DFT results

junction between CaTi0.25Hf0.75O3 and NaNb0.25Ta0.75O3, coherently strained to (001)-oriented SrTiO3 | a dielectric-dependent hybrid + SOC | VBO (CaTi0.25Hf0.75O3 − NaNb0.25Ta0.75O3) -0.0148 eV | calculated band gap E_g of CaTi0.25Hf0.75O3 5.10 eV | calculated band gap E_g of NaNb0.25Ta0.75O3 4.07 eV
junction between BaTiO3 and Sr0.5Ba0.5TiO3, coherently strained to (001)-oriented Sr0.5Ba0.5TiO3 | a dielectric-dependent hybrid + SOC | VBO (BaTiO3 − Sr0.5Ba0.5TiO3) 0.00498 eV | calculated band gap E_g of BaTiO3 3.20 eV | calculated band gap E_g of Sr0.5Ba0.5TiO3 3.29 eV
junction between YGaO3 and Pb0.5Ca0.5TiO3, coherently strained to (001)-oriented LaGaO3 | a dielectric-dependent hybrid + SOC | VBO (YGaO3 − Pb0.5Ca0.5TiO3) -1.69 eV | calculated band gap E_g of YGaO3 6.04 eV | calculated band gap E_g of Pb0.5Ca0.5TiO3 2.24 eV
junction between Zn0.75Mg0.25O and ZnO, coherently strained to (0001)-oriented GaN | HSE06 + SOC (remark: this method failed a lab check: barrier for holes) | VBO (Zn0.75Mg0.25O − ZnO) -0.225 eV
junction between LaScO3 and PbTi0.75Zr0.25O3, coherently strained to (001)-oriented BiScO3 | a dielectric-dependent hybrid + SOC | VBO (LaScO3 − PbTi0.75Zr0.25O3) -1.01 eV | calculated band gap E_g of LaScO3 6.18 eV | calculated band gap E_g of PbTi0.75Zr0.25O3 2.49 eV
junction between β-Ga2O3 and β-Ga1.25Al0.75O3, coherently strained to (001)-oriented β-Ga2O3 | a dielectric-dependent hybrid + SOC (remark: this method failed a lab check: barrier for holes) | VBO (β-Ga2O3 − β-Ga1.25Al0.75O3) 0.0398 eV
junction between Ga0.8125Al0.1875N and Ga0.5Al0.5N, coherently strained to (10−10)-oriented Ga0.8125Al0.1875N | HSE06 + SOC (remark: this method failed a lab check: barrier for holes) | VBO (Ga0.8125Al0.1875N − Ga0.5Al0.5N) 0.165 eV
junction between KNbO3 and KTaO3, coherently strained to (001)-oriented KNbO3 | a dielectric-dependent hybrid + SOC | VBO (KNbO3 − KTaO3) 0.205 eV | calculated band gap E_g of KNbO3 2.89 eV | calculated band gap E_g of KTaO3 3.76 eV
CaHfO3/AgNbO3 on SrTiO3(001) | a dielectric-dependent hybrid + SOC | VBO (CaHfO3 − AgNbO3) -1.24 eV | calculated band gap E_g of CaHfO3 6.71 eV | calculated band gap E_g of AgNbO3 2.18 eV
junction between β-Ga2O3 and β-AlGa0.5In0.5O3, coherently strained to (−201)-oriented β-AlGa0.5In0.5O3 | a dielectric-dependent hybrid + SOC (remark: this method failed a lab check: barrier for holes) | VBO (β-Ga2O3 − β-AlGa0.5In0.5O3) -0.136 eV
junction between GaN and Ga0.4375Al0.5625N, coherently strained to (0001)-oriented Ga0.4375Al0.5625N | HSE06 + SOC (remark: this method failed a lab check: barrier for holes) | VBO (GaN − Ga0.4375Al0.5625N) 0.495 eV
junction between BaTiO3 and LaSc0.5Al0.5O3, coherently strained to (001)-oriented BaTiO3 | a dielectric-dependent hybrid + SOC | VBO (BaTiO3 − LaSc0.5Al0.5O3) 0.312 eV | calculated band gap E_g of BaTiO3 3.19 eV | calculated band gap E_g of LaSc0.5Al0.5O3 6.23 eV
junction between Pb0.5Ca0.5SnO3 and KTaO3, coherently strained to (001)-oriented PrScO3 | a dielectric-dependent hybrid + SOC | VBO (Pb0.5Ca0.5SnO3 − KTaO3) 0.639 eV | calculated band gap E_g of Pb0.5Ca0.5SnO3 3.30 eV | calculated band gap E_g of KTaO3 3.68 eV
junction between β-Ga1.75In0.25O3 and β-AlGa0.75In0.25O3, coherently strained to (001)-oriented β-Ga1.75In0.25O3 | a dielectric-dependent hybrid + SOC (remark: this method failed a lab check: barrier for holes) | VBO (β-Ga1.75In0.25O3 − β-AlGa0.75In0.25O3) 0.144 eV
junction between AlN and Ga0.75In0.25N, coherently strained to (0001)-oriented GaN | HSE06 + SOC (remark: this method failed a lab check: barrier for holes) | VBO (AlN − Ga0.75In0.25N) -0.764 eV
junction between GaAs and ZnSe0.9375S0.0625, coherently strained to (110)-oriented GaAs | HSE06 + SOC | VBO (GaAs − ZnSe0.9375S0.0625) 0.968 eV | calculated band gap E_g of GaAs 1.30 eV | calculated band gap E_g of ZnSe0.9375S0.0625 2.33 eV
junction between β-Al0.25In0.25Ga1.5O3 and β-In0.5Al0.5GaO3, coherently strained to (001)-oriented β-In0.5Al0.5GaO3 | a dielectric-dependent hybrid + SOC (remark: this method failed a lab check: barrier for holes) | VBO (β-Al0.25In0.25Ga1.5O3 − β-In0.5Al0.5GaO3) -0.146 eV
junction between Zn0.875Cd0.125O and ZnO, coherently strained to (0001)-oriented ZnO | HSE06 + SOC (remark: this method failed a lab check: barrier for holes) | VBO (Zn0.875Cd0.125O − ZnO) 0.0751 eV
junction between CdSe0.8125S0.1875 and InSb0.25P0.75, coherently strained to (110)-oriented GaSb | HSE06 + SOC | VBO (CdSe0.8125S0.1875 − InSb0.25P0.75) -0.926 eV | calculated band gap E_g of CdSe0.8125S0.1875 1.44 eV | calculated band gap E_g of InSb0.25P0.75 0.547 eV
K0.5Ag0.5NbO3/La0.5Y0.5Al0.5Sc0.5O3 on SrTiO3(001) | a dielectric-dependent hybrid + SOC | VBO (K0.5Ag0.5NbO3 − La0.5Y0.5Al0.5Sc0.5O3) 0.680 eV | calculated band gap E_g of K0.5Ag0.5NbO3 2.59 eV | calculated band gap E_g of La0.5Y0.5Al0.5Sc0.5O3 6.67 eV
junction between In0.3125Al0.25Ga0.4375As and Ge0.96875Si0.03125, coherently strained to (110)-oriented GaAs | HSE06 + SOC | VBO (In0.3125Al0.25Ga0.4375As − Ge0.96875Si0.03125) -0.545 eV | calculated band gap E_g of In0.3125Al0.25Ga0.4375As 1.29 eV | calculated band gap E_g of Ge0.96875Si0.03125 0.720 eV
junction between Ge0.90625Si0.09375 and Cd0.25Mg0.75S0.75Se0.25, coherently strained to (110)-oriented GaAs | HSE06 + SOC | VBO (Ge0.90625Si0.09375 − Cd0.25Mg0.75S0.75Se0.25) 2.49 eV | calculated band gap E_g of Ge0.90625Si0.09375 0.745 eV | calculated band gap E_g of Cd0.25Mg0.75S0.75Se0.25 3.32 eV
junction between InP0.625As0.375 and Zn0.125Cd0.6875Mg0.1875Se, coherently strained to (110)-oriented GaSb | HSE06 + SOC | VBO (InP0.625As0.375 − Zn0.125Cd0.6875Mg0.1875Se) 0.764 eV | calculated band gap E_g of InP0.625As0.375 0.579 eV | calculated band gap E_g of Zn0.125Cd0.6875Mg0.1875Se 1.70 eV
junction between AgSb0.25Nb0.75O3 and Pb0.5Ca0.5SnO3, coherently strained to (001)-oriented SrTiO3 | a dielectric-dependent hybrid + SOC | VBO (AgSb0.25Nb0.75O3 − Pb0.5Ca0.5SnO3) -0.308 eV | calculated band gap E_g of AgSb0.25Nb0.75O3 2.56 eV | calculated band gap E_g of Pb0.5Ca0.5SnO3 3.51 eV